Simulation summary

## diamond-cubic germanium (Fd-3m), Mn in an interstitial position, at the measured lattice, charge +2, spin 5/2, about Td symmetry, nucleus: Ge with 4 Ge at 2.44 to 2.45 Å, 4.71 Å from the atom with the most spin, mean of 12 alike
PBEsol on HSE06 geometries results
remark: the isotropic part lacks core polarization
isotropic ⁷³Ge hyperfine constant: -0.92 MHz
anisotropic ⁷³Ge hyperfine coupling constant b (A∥ = a + 2b): -0.08 MHz

## Pd (palladium) (Fm-3m), under uniaxial tension along [100], all other stress components relaxed
r²SCAN results
remark: this method missed its lab check; a lower, probably false magnetic state was set aside; in r2SCAN an instability sets in before the peak
ideal tensile strength (ITS, first local maximum in true stress): 24.4 GPa
σ_ideal/E: 0.373

## amorphous In-Zn mixed oxide with a molar In-to-Zn ratio of 2:1, O atom (bonded to 3 In; 3.39 Å from the defect) at an O vacancy holding two H (charge 0; as two H on metals; the missing O was bonded to 4 In; nearest metals In at 1.9 Å, In at 2.1 Å, In at 2.4 Å, In at 2.6 Å and In at 3.4 Å)
HSE06 on r2SCAN geometries results
remark: such values missed their lab check; a learned potential made the glass
nuclear quadrupole coupling constant C_Q of ¹⁷O: 5.83 MHz

## fourth transition state in the aqueous cleavage of the Si-O bond of Si(OH)3-OC2H5 (a cluster model of deposited SiO2) by water, 3 further explicit waters, in pure water, associative path; at this point: Si-O breaks
ωB97M-V/SMD//B3LYP-D4 results
WBI of the Si–O bond to the leaving group: 0.22
IAO-derived charge of the silicon center: 1.91 e
IAO partial charge of the leaving oxygen atom: -0.59 e

## MgZn7Se8 (F-43m), Bi on Se's site, an ordered alloy, on the 16e site with 4 Zn neighbours at a mean 2.47 Å
HSE06 results
remark: spin-orbit coupling matters here, and is left out; a charge may not be stable; the host's gap may be too narrow; not checked against measurements
(+/2+) charge transition level above the VBM: 0.22 eV
(+/2+) charge transition level below the CBM: 2.28 eV

## wurtzite aluminum nitride, substitutional O impurity at the N site complexed with a substitutional C impurity at the N site, charge -1, spin 1/2, about Cs symmetry, nucleus: O with 4 Al at 1.84 to 2.03 Å, part of the defect, 2.02 Å from the atom with the most spin
r2SCAN on HSE06 geometries results
remark: this charge is never the stable one
CQ(¹⁷O): -0.32 MHz
net spin within the atom's Voronoi cell: 0.102 electrons

## Ga3AlP4 (P-43m), Hf on Ga's site, an ordered alloy, with the pure elements as reservoirs
r2SCAN with HSE06 band edges results
remark: not checked against measurements
defect formation energy E^f for a mid-gap Fermi level: 0.55 eV
favoured charge state with the Fermi energy at the middle of the band gap: 1 e

## bare a-Al2O3, surface Al atom (bonded to 4 O, and to O of the adsorbate; 1.1 Å below the adsorbate-free surface's top heavy atom) beside intact adsorbed acetic acid, surface coverage 0.90 nm⁻²
r2SCAN on r2SCAN+rVV10 geometries results
remark: one small patch, and a learned potential made the glass; at best metastable, as a reacted form is lower
ground-state q_Bader(Al): 2.49 e
QTAIM charge of Al in the presence of the core hole, including the hole's charge: 2.96 e

## perovskite CaTiO3 with 7 Hf for Ti in 8 formula units, one quasi-random cell, stress-free, space group P-1, pseudocubic axes a ≤ b ≤ c
LDA results
remark: the same calculation in r2SCAN+rVV10 missed its lab check
soft-mode frequency along the c axis: 188 cm⁻¹
fractional soft-mode contribution to ε_ion along b: 0.10
ratio of the soft-mode dielectric strength to the ionic permittivity along c: 0.09

## Nb in place of one Ti atom 2.2 Å below the TiN(100) surface
rev-vdW-DF2 results
remark: this method missed its lab check on pure metals; run without spin, though it may be magnetic; reference state: run without spin, though it may be magnetic
energy change on moving the impurity to this site from an equivalent site 4.2 Å below the surface: -0.01 eV

## Ti2CN (I41/amd), Hf diffusing by the vacancy mechanism, ordered compound, not a random alloy, X_Ti–V_Ti pair (X = migrating atom)
optB86b-vdW on r2SCAN geometries results
remark: the same calculation in r2SCAN missed its lab check
activation energy for diffusion with a frozen-in vacancy concentration: 4.53 eV

## amorphous In-Ga mixed oxide with a molar In-to-Ga ratio of 1:1, Ga atom (neighbours O at 1.79, 1.83, 1.85 and 1.89 Å; nearest metal In at 2.87 Å), defect-free quenched configuration #5
r²SCAN results
remark: not checked against measurements; a learned potential made the glass
initial-state Ga 1s binding energy relative to the average for gallium in the defect-free film: -0.31 eV

## InN (10-10) surface, otherwise clean, reaction Al(CH3)2* → AlCH3* + CH3* (decomposition of an adsorbed fragment; the group's CH3 moves to a surface In atom that is three or more bonds from its site, and its Al atom bonds to a surface N atom that is two bonds from its site) at two bonded surface atoms (In-H and N-Al(CH3)2), 1.61 nm² slab cell
HSE06-D3(BJ)//r2SCAN+rVV10 results
remark: not checked against measurements; the initial surface has a lower form
reaction energy ΔE: -0.30 eV

## monoclinic zirconia (P21/c), substitutional Nb impurity at the Zr site, charge 0, spin 1/2, about C1 symmetry, nucleus: Zr with 7 O at 2.04 to 2.28 Å, 3.32 Å from the atom with the most spin
PBEsol on HSE06 geometries results
remark: hardly checked against measurements for such a metal; the isotropic part lacks core polarization
axial hyperfine parameter b of ⁹¹Zr (defined by A∥ = a + 2b): -0.41 MHz

## bare cubic TaN(100), distorted, F atom (bonded to W) of intact adsorbed WF6, coverage 0.65 per nm²
PBEsol ΔSCF on r2SCAN+rVV10 geometries results
remark: not checked against measurements; the thin slab distorts; the surface is metastable, as it has a lower form; a lower magnetic state wasn't used; the slab is probably too thin, so it may be 0.4 eV off; a bond of the surface opens
F 1s BE shift (after adding the work function of the surface without adsorbates, reference: F attached to W in WF6 vapor): -6.28 eV

## GaSb (F-43m) with Si on 6.25% of the Sb sites (1.1×10²¹ cm⁻³), periodic array of neutral dopants, at the undoped r2SCAN+rVV10 lattice, no spin-orbit coupling
r²SCAN results
remark: not checked against measurements
shift of the valence band maximum on doping, referenced to the host atomic cores: 0.080 eV
unfolded spectral weight of the valence band maximum: 99 %
percentage contribution of silicon to the valence band maximum (VBM): 2.6 %
EC(doped) − EC(undoped) with the host cores aligned: 0.085 eV
spectral weight retained by the conduction band edge: 99 %
Si contribution to the conduction band minimum: 2.5 %

## Ta(CH3)3Cl2(ads) → Ta(CH3)2Cl2(ads) + CH3(ads) on the Al-terminated (110) surface of Al3Ta at a CH3 precoverage of 7.2 nm⁻², simulation cell of 1.4 nm² in the surface plane
RPBE//rev-vdW-DF2 results
remark: the layer has a lower arrangement that the search missed; the barrier may be too high, as the path starts above the reactants' lowest state; the layer rearranges into a higher form than its reference, and a lower one may exist; a lower path may have been missed; only an estimate, as no saddle converged; DFT didn't follow the whole path; the reactant is unbound in this method, so this means little
ETS − EIS, with the adsorbed reactant as initial state: 1.77 eV

## monoclinic HfO2(001) after fluorination, with 7.6 F atoms/nm² in bridge sites, surface Hf atom (bonded to 4 O and 2 F, and to C of the adsorbate; 1.0 Å below the adsorbate-free surface's top heavy atom) beside intact adsorbed C2H4, surface coverage 0.95 nm⁻²
r2SCAN ΔSCF on r2SCAN+rVV10 geometries results
remark: its lab check passed, but had no case like this; one of several forms of this termination; the surface is metastable, as it has a lower form; less sure for a transition metal in a compound
XPS chemical shift of Hf 4f7/2 from the substrate component: 0.17 eV
Hf 4f7/2 core-level shift excluding final-state screening, relative to the same line of the substrate: -0.06 eV
final-state contribution to the Hf 4f7/2 core-level shift relative to the substrate peak: 0.23 eV

## diamond cubic silicon, C in an interstitial position complexed with a substitutional Zn impurity, total magnetization (μB): 0 for q = 0, 1 for q = -1, metastable minimum for q = -1
DD-r2SCAN results
remark: it has rearranged away from the named sites; the same atoms are lower as another defect
ΔQ in the one-dimensional configuration coordinate diagram (0/-1): 2.76 amu^½ Å
maximum atomic displacement between charge states 0 and -1: 0.28 Å

## 3C-silicon carbide, substitutional Mn impurity at the Si site, total magnetic moment 4 μB for q = -1 and 5 μB for q = -2
r²SCAN results
remark: one charge would lose its carrier to a band; such barriers missed their lab check, and real ones can be far lower
classical electron trapping barrier from configuration-coordinate potential energy curves, defect charge -1 before capture: 0.25 eV
Marcus barrier for conduction-band electron capture by the -1 charge state: 0.25 eV

## the reaction IrCl(CO)3* → IrCl(CO)2* + CO* on Al/Ir-terminated IrAl(110) precovered with 3.9 C2H5 per nm², 1.02 nm² cell
r2SCAN+rVV10//rev-vdW-DF2 results
remark: the same calculation in rev-vdW-DF2 missed its lab check on clean surfaces' barriers
ETS − EIS, with the adsorbed reactant as initial state: 0.41 eV
transition-state destabilisation relative to the clean surface, both energies referenced to the gas (positive = less stable): 0.28 eV

## tetragonal (P42/nmc) HfO2:V,N with V at a cation-site fraction of 12.5% and N at an anion-site fraction of 6.25%, zero external stress, random alloy modelled by one Hf28V4O60N4 SQS
LDA results
remark: the same calculation in r2SCAN+rVV10 missed its lab check; the tetragonal cell is distorted, and is tetragonal only on average
average clamped static dielectric constant: 31.7
smallest principal component of the clamped static dielectric tensor: 20.0
intermediate principal low-frequency dielectric constant at constant strain, ionic plus electronic: 35.5
largest principal static relative permittivity ε^S: 39.7

## bare (110)-oriented W, gain peak (mostly the rock of CH3 bonded to N) in the infrared difference spectrum (after less before, reacting groups only, field normal to the surface, 20 cm-1 line width) of the step SiMe3(NMe2) → SiMe3* + NMe2*, lateral cell size 1.1 nm²
r2SCAN+rVV10 results
remark: not checked against measurements; the product may have lower forms
IR intensity gained per cell (single-line equivalent at equal height): 4.1 km/mol

## (0001)-oriented wurtzite ZnO between shorted (110)-oriented molybdenum electrodes, 8-cation-layer film, bcc Mo coherently strained to the film, monodomain
LDA on r2SCAN+rVV10 geometries results
remark: the same calculation in r2SCAN+rVV10 missed its lab check; an interface reacted; carriers spilled into the film in r2SCAN+rVV10, so barriers and fields reflect a pinned band edge, not the interface; includes any change in the interface's bonding
ΔφBn on switching P from pointing toward the electrode to pointing away from it: -0.04 eV

## (101) surface of α-cristobalite SiO2 with 4.9 Q³ silanols/nm², band of the O-H stretch of hydrogen-bonded OH bonded to Si (mixed with the antisymmetric C-H stretch of CH3 bonded to N; C-H stretch of CH3 bonded to N; the lower in wavenumber of 2 such; one mode per cell) at the reacting site before the step O-Mo(NMe2)3* → O-MoH(NMe2)2* + MeN=CH2 (earlier: Mo(NMe2)4 binds at O-H and loses NMe2 as HNMe2), lateral cell size 1.6 nm²
r2SCAN+rVV10 results
average interatomic distance in the bonds that stretch: 0.999 Å
Cartesian spring constant between the bonded atoms along the internuclear axis: 32.6 eV/Å²
band composition (share of the assigned motion): 57 %
H···N hydrogen bond distance: 1.76 Å

## InGaZnO4 in the amorphous state, Zn atom (neighbours O at 1.96, 2.03, 2.05 and 2.25 Å; H at 1.77 Å; nearest metal In at 2.95 Å; 1.77 Å from the defect) at an O vacancy holding one H (charge -1; as H on metal; the missing O was bonded to 2 In, 1 Ga and 1 Zn; nearest metals In at 1.8 Å, Zn at 1.9 Å, Ga at 2.3 Å, In at 2.6 Å and Zn at 3.0 Å)
LAK ΔSCF on r2SCAN geometries results
remark: not checked against measurements; a learned potential made the glass; it may ionize in a larger cell; metals trap two of the electrons, and in HSE06 such forms are almost never as stable as charge +1; without the cell's charged background, about 0.2 eV higher per unit of positive charge
XPS chemical shift ΔEb of the Zn 2p level relative to its mean in the defect-free film: -0.56 eV

## ordered In0.25Al0.75As (P-43m), substitutional Pb impurity at the Al site, ordered alloy
r2SCAN with HSE06 band edges results
remark: spin-orbit coupling matters here, and is left out; this method missed its lab check
(0/+) charge transition level above the VBM: 1.34 eV
(0/+) charge transition level below the CBM: 0.81 eV
(−/0) charge transition level above the VBM: 1.78 eV
(−/0) charge transition level below the CBM: 0.37 eV

## amorphous multicomponent oxide with In, Ga and Zn cations in a mole ratio of 10:1:1, In atom (bonded to 6 O; 3.64 Å from the defect) at an O vacancy with one H 2.5 Å away (charge -1; as H on metal; the missing O was bonded to 2 In and 1 Ga; the metals nearest to the vacant site are In at 1.4 Å, Ga at 1.6 Å, In at 2.2 Å, In at 3.2 Å and In at 3.5 Å)
r²SCAN results
remark: not checked against measurements; a learned potential made the glass; metals trap two of the electrons, and in HSE06 such forms are almost never as stable as charge +1; without the cell's charged background, about 0.2 eV higher per unit of positive charge; with the core hole its sign may differ
initial-state In 1s binding energy relative to the average for indium in the defect-free film: -0.37 eV
initial-state In 1s core-level binding energy shift relative to the same atom in the defect-free structure: 0.09 eV

## reaction CoCp2* → Co(cyclo[CCHCHCHCH])(Cp)* + H* on Co/Si-terminated CoSi(100) precovered with 6.4 Cl per nm², simulation cell of 1.56 nm² in the surface plane
harmonic transition-state theory on RPBE//rev-vdW-DF2 results
remark: includes a transfer of charge that depends on the cell, and is probably overstated; may be too fast, as any rise to the separated fragments isn't counted
log10 of the forward rate constant in s⁻¹ at 200 °C: -4.8
log10 of the forward rate constant in s⁻¹ at 300 °C: -1.8
log10 of the forward rate constant in s⁻¹ at 400 °C: 0.3

## Cu (Fm-3m), Co-Co pair (Co on Cu's site), 108-site supercell
RPBE on rescaled r2SCAN geometries results
remark: not checked against measurements; only an order of magnitude, with no vibrational entropy
base-10 logarithm of the mass-action constant for pair formation at 100 °C (dilute solution, concentrations per host atom): 3.1
base-10 logarithm of the mass-action constant for pair formation at 400 °C (dilute solution, concentrations per host atom): 2.1

## bare Ta(110), ordered monolayer of the phosphonic acid C6H7O3P (R-PO(OH)2 → RPO3* + H2, R = phenyl), 4.35 molecules per nm², 2 per cell
rev-vdW-DF2 results
average number of bonds anchoring the adsorbate to the surface: 3 per molecule
average O(molecule)–Ta(surface) bond distance: 2.06 Å

## wurtzite gallium nitride (P63mc), substitutional Sc impurity at the Ga site complexed with a substitutional B impurity at the Ga site, charge +1, spin 1/2, about Cs symmetry, nucleus: Ga with 4 N at 1.94 to 1.95 Å, 3.49 Å from the atom with the most spin
r2SCAN on HSE06 geometries results
remark: the isotropic part lacks core polarization; in a test radical the isotropic part was over 25% off the all-electron value
isotropic hyperfine parameter a(⁶⁹Ga): -12.0 MHz
b(⁶⁹Ga) (axial hf term, A∥ = a + 2b): 0.54 MHz